First-principles data

rutile TiO2 with 2 Ga for Ti and 1 O vacancy in 8 formula units (lowest arrangement found, (101) film clamped to the lattice of MoO2, space group P1, the ideal rutile cell's axes) was studied in PBEsol on r²SCAN+rVV10 geometries (remark: not checked against measurements; for one orientation of the dopants), where its average gallium Born charge along a equals 3.06 e, its average Z*bb(Ga) equals 3.30 e, its site-averaged BEC of Ga along c equals 4.00 e, its average titanium Born charge along a equals 4.96 e, its average Z*bb(Ti) equals 5.55 e and its site-averaged BEC of Ti along c equals 6.41 e.